DFT results

Crystal, Symmetry, Functional, Result
monoclinic MgSc4In2HfO12, "C2, No. 5", GGA-PBE, mean nearest-neighbour (NN) distance of scandium for a coordination number of 4 2.045 Å; mean nearest-neighbour (NN) distance of indium for a coordination number of 4 2.074 Å
BiSb3S2Te4, Cm, GGA-PBE, formation enthalpy -0.20 eV/atom